compound, system, method, remark, result
the aqueous equilibrium [Sn(H2O)5]²⁺ + C2H3N3 ⇌ [Sn(C2H3N3)(H2O)3]²⁺ + 2 H2O, "ligand, in any protonation state: 1,2,4-triazole", LC-ωPBE-D3(BJ)/SMD//B3LYP-D4 with no outer waters, the same calculation in ωB97M-V/SMD missed its lab check; the method's mean absolute error on like measurements is 8.8 log units, log10 of the association constant at 25 °C 3.0
reaction [ScCl(H2O)7]²⁺ + Cl⁻ ⇌ [ScCl2(H2O)5]⁺ + 2 H2O in aqueous solution, -, ωB97M-V/SMD//B3LYP-D4 with 12 explicit outer waters, this method missed its lab check; the method's mean absolute error on like measurements is 1.8 log units, log10 of the association constant at 25 °C 0.9; Δ_rG° at 25 °C -5.0 kJ mol⁻¹
ligand exchange [Cu(H2O)6]²⁺ + C6H4NO2⁻ ⇄ [Cu(C6H4NO2)(H2O)4]⁺ + 2 H2O in aqueous medium, "ligand, in any protonation state: picolinate", r2SCAN-D4/SMD//B3LYP-D4 with 12 explicit outer waters, the same calculation in ωB97M-V/SMD missed its lab check; the method's mean absolute error on like measurements is 1.9 log units, log10 of the association constant at 25 °C 10.5
the aqueous equilibrium [Ru(H2O)6]²⁺ + C3H3N2⁻ ⇌ [Ru(C3H4N2)(OH)(H2O)4]⁺ + H2O, "ligand, in any protonation state: imidazole", ωB97M-V/C-PCM//B3LYP-D4 with no outer waters, the same calculation in ωB97M-V/SMD missed its lab check, log10 of the association constant at 25 °C 19.1
equilibrium [CdCl2(H2O)4](aq) + Cl⁻(aq) ⇌ [CdCl3(H2O)3]⁻(aq) + H2O, -, r2SCAN-D4/SMD//B3LYP-D4 with 12 explicit outer waters, the same calculation in ωB97M-V/SMD missed its lab check; the method's mean absolute error on like measurements is 1.9 log units, log10 of the association constant at 25 °C 1.3
the aqueous equilibrium [Ru(H2O)6]³⁺ + NCS⁻ ⇌ [Ru(NCS)(H2O)5]²⁺ + H2O, "ligand, in any protonation state: thiocyanate", r2SCAN-D4/SMD//B3LYP-D4 with no outer waters, the same calculation in ωB97M-V/SMD missed its lab check; the method's mean absolute error on like measurements is 8.8 log units, log10 of the association constant at 25 °C 18.0
formation of [Zn(C2H7NO)(H2O)4]²⁺ from [Zn(H2O)6]²⁺ and C2H7NO with release of 2 H2O in aqueous solution, "ligand, in any protonation state: ethanolamine", ωB97M-V/SMD//B3LYP-D4 with 12 explicit outer waters, this method missed its lab check; the method's mean absolute error on like measurements is 1.8 log units, log10 of the association constant at 25 °C 5.8; Δ_rG° at 25 °C -33.1 kJ mol⁻¹
formation of [Ru(C3H5O3)(H2O)4]²⁺ and 2 H2O from [Ru(H2O)6]³⁺ and C3H5O3⁻ in aqueous solution, "ligand, in any protonation state: L-lactate", PBE0-D3(BJ)/SMD//B3LYP-D4 with 12 explicit outer waters, the same calculation in ωB97M-V/SMD missed its lab check; the method's mean absolute error on like measurements is 2.2 log units; a structure keeps a stray imaginary mode, log10 of the association constant at 25 °C 7.4
ligand exchange [Ca(H2O)8]²⁺ + C2H4NO2⁻ ⇄ [Ca(C2H4NO2)(H2O)5]⁺ + 3 H2O in aqueous medium, "ligand, in any protonation state: glycinate", ωB97M-V/SMD//B3LYP-D4 with 12 explicit outer waters, this method missed its lab check; the method's mean absolute error on like measurements is 1.8 log units, log10 of the association constant at 25 °C 1.3; Δ_rG° at 25 °C -7.5 kJ mol⁻¹
equilibrium [MoCl4(H2O)2](aq) + Cl⁻(aq) ⇌ [MoCl5(H2O)]⁻(aq) + H2O, -, PBE0-D3(BJ)/SMD//B3LYP-D4 with no outer waters, the same calculation in ωB97M-V/SMD missed its lab check; the method's mean absolute error on like measurements is 8.8 log units, log10 of the association constant at 25 °C 8.2
the aqueous equilibrium [Ru(H2O)6]³⁺ + C4H5NO4²⁻ ⇌ [Ru(C4H5NO4)(H2O)3]⁺ + 3 H2O, "ligand, in any protonation state: iminodiacetate", r2SCAN-D4/SMD//B3LYP-D4 with 12 explicit outer waters, the same calculation in ωB97M-V/SMD missed its lab check; the method's mean absolute error on like measurements is 1.9 log units; a structure keeps a stray imaginary mode, log10 of the association constant at 25 °C 25.6
the aqueous equilibrium [SnCl(H2O)3]⁺ + Cl⁻ ⇌ [SnCl2(H2O)2] + H2O, -, PBE0-D3(BJ)/SMD//B3LYP-D4 with 12 explicit outer waters, the same calculation in ωB97M-V/SMD missed its lab check; the method's mean absolute error on like measurements is 2.2 log units, log10 of the association constant at 25 °C -1.5